First-principles data

We ran DD-PBE0 on HSE06 geometries on Co on the Si site (Co$_{\mathrm{Si}}$) in 4H-SiC (4H polytype, charge -1, spin 2, on the hexagonal site of Si, about Cs symmetry, nucleus: Si with 4 C at 1.85 to 1.90 Å, 3.07 Å from the atom with the most spin, mean of 3 alike) (remark: the ground state is unsure; the isotropic part lacks core polarization) and found that its isotropic hyperfine constant a(²⁹Si) is -5.42 MHz and its ²⁹Si anisotropic hyperfine parameter b (with A∥ = a + 2b) is -0.77 MHz.
When the aqueous oxidation of the Si-P bond of SiH2(OH)-PH2 (a cluster model of phosphorus-doped silicon) by peracetic acid (3 further explicit waters, etchant at 1 mol/L, multistep oxidation) is calculated with LC-ωPBE-D3(BJ)/SMD//B3LYP-D4 (remark: this method missed its lab check; B3LYP-D4 and ωB97M-V disagree, so the saddle may be misplaced), the largest free energy barrier at 25 °C measured from the reactants or any preceding minimum is 110.4 kJ mol⁻¹ and the log10 of the Eyring rate constant per bond (s⁻¹) at 25 °C and 1 M etchant is -6.6.
We ran HSE06 on a missing nitrogen atom near the interface of Al$_{0.5}$Ga$_{0.5}$N coherently grown on GaN(0001) (1.0 Å into the Al0.5Ga0.5N from interface 1, the Ga face, (0001), of GaN against Al0.5Ga0.5N, at a site bonded to 1 Al + 3 Ga) (remark: one site in one model; a metastable level; this method missed its lab check) and found that its trap energy E$_T$ − E$_v$ in GaN band-edge reference, vertical transition +2 → +1 is 1.41 eV, its E$_{rel}$ (q: +2 → +1, after the vertical transition) is 0.98 eV and its ΔQ (+2/+1) is 3.6 amu^½ Å.
When a two-atom system of uncharged Cl and Rb in free space (lowest electronic state found, relative to the separate atoms) is calculated with scalar-relativistic MP2 (remark: not checked against measurements), the V(r = 0.9 Å) is 193.0 eV, the V(r = 1 Å) is 129.9 eV, the V(r = 1.1 Å) is 86.83 eV, the V(r = 1.2 Å) is 58.19 eV, the V(r = 1.3 Å) is 40.03 eV and the V(r = 1.4 Å) is 28.68 eV.
When the reaction cyclo[C(CH2CH3)(SiH)CHCHCHCH]* → (EtCp)* + SiH* on Ni/Si-terminated NiSi(111) is calculated with harmonic transition-state theory on RPBE//rev-vdW-DF2, the log10 of the reverse rate constant in s⁻¹ at 300 °C, per site at unit coverages is 1.2.
When the reaction Mo(CH2CHCH2)Cp(CO)2* → Mo(CH2CHCH2)(CO)2* + (Cp)* on Mo(110) precovered with 1.7 (Cp) per nm² (1.75 nm² cell) is calculated with harmonic transition-state theory on RPBE//rev-vdW-DF2 (remark: an adsorbed state may be short-lived; a lower path may have been missed; only an estimate, as no saddle converged; may be too fast, as any rise to the separated fragments isn't counted; DFT didn't follow the whole path), the log10 of the forward rate constant in s⁻¹ at 200 °C is -5.3, the log10 of the forward rate constant in s⁻¹ at 300 °C is -1.8 and the log10 of the forward rate constant in s⁻¹ at 400 °C is 0.7.
We ran transition-state theory on PBEsol with r2SCAN+rVV10's prefactor on a single Mo adatom at a B step (with a triangular microfacet) of Cu(111) (remark: the same calculation in r2SCAN+rVV10 missed its lab check on barriers; the adatom is metastable, as it's lower once it enters or rearranges the surface) and found that its hopping rate per path for step descent at 25 °C is 1.3 s⁻¹, its hopping rate per path for step descent at 100 °C is 330 s⁻¹, its hopping rate per path for step descent at 250 °C is 190000 s⁻¹ and its hopping rate per path for step descent at 400 °C is 6.3e+06 s⁻¹.
We ran r2SCAN on r2SCAN+rVV10 geometries on a free-standing (001) film of 2 cation layers cut from polar orthorhombic (Pca21) ZrO2 (polar axis c, in-plane lattice relaxed, with areas as cut, bare, faces named by its polarization as cut) (remark: not checked against measurements; the film left that phase as it relaxed, and what it became depends on the search) and found that its surface excess energy per unit area relative to the parent crystal, averaged over both sides is 0.761 J m-2, its energy difference E − E$_m$ (m: bulk monoclinic P21/c phase) is 683.8 meV per cation and its E$_{vac}$ at the face with positive polarisation charge referenced to E$_{vac}$ at the face with negative polarisation charge is 0.00 eV.
When the reaction MoO2Cl* + H2 → MoHOCl(OH)* on amorphous HfO2 with 6.7 OH per nm², carrying the product of O-H* + MoO2Cl2 → O-MoO2Cl* + HCl (1.19 nm² cell, gas at 10 Pa) is calculated with transition-state theory on rev-vdW-DF2//r2SCAN+rVV10 (remark: not checked against measurements; a lower path may exist; one patch of a glass that a learned potential made; with estimated vibrations), the log10(k/s⁻¹) from the adsorbed state at 250 °C is -3.1.
When r-TiO$_2$ (rutile phase) ((101) film strained 50% of the way to the lattice of SnO2, space group P1, the ideal rutile cell's axes) is calculated with LDA (remark: not checked against measurements; its symmetry isn't settled; undoped rutile TiO2 comes out much too soft), the average Ti polar off-centering along a is 0.001 Å, the average polar displacement of Ti along b is 0.000 Å, the average polar displacement of Ti along c is 0.001 Å and the P$_{ionic}$ from formal oxidation states is 0.3 μC/cm2.
When Ru in P63/mmc (under a constant hydrostatic pressure of 8 GPa, in tension along [2-1-10], other stresses relaxed, stress and strain counted from the hydrostatic state) is calculated with r²SCAN, the separation of the neighboring ruthenium atoms pulled apart most under tensile loading to 12.5% strain is 3.018 Å, the separation of the neighboring ruthenium atoms pulled apart most under tensile loading to 13.8% strain is 3.052 Å and the separation of the neighboring ruthenium atoms pulled apart most under tensile loading to 15% strain is 3.085 Å.
When the reaction Si-CH3 + H2S → Si-SH + CH4 of one molecule with one Si-CH3 bond in organosilicate glass (SiCOH) with two methyl groups to three Si (modelled as Si27C18O45H54) (at one 1.85 Å bond picked as typical, with the attacked Si bonded to 3 O and 1 C, and the leaving C to 3 H and 1 Si at angles of 108°, 112° and 113° to the bond) is calculated with PBE0-D3(BJ) on r2SCAN+rVV10 geometries (remark: the same calculation in r2SCAN+rVV10 missed its lab check on reaction energies; the glass is a bond-switching model), the overall reaction energy from the separated molecule and glass to the reacted glass and gaseous by-product (negative if exothermic) is -0.68 eV.